{"formula": "SbGaSe₂Te", "sg": "C2/m", "case": "(100) biaxial strain, ε = +1%", "xc": "r2SCAN+D3(BJ)", "a-axis length [Å]": 19.11, "b-axis length [Å]": 3.962, "length of lattice vector c [Å]": 7.002, "ρ [g cm⁻³]": 6.008, "mean nearest-neighbor separation [Å]": 2.699, "minimum first-shell distance around Se [Å]": 2.564}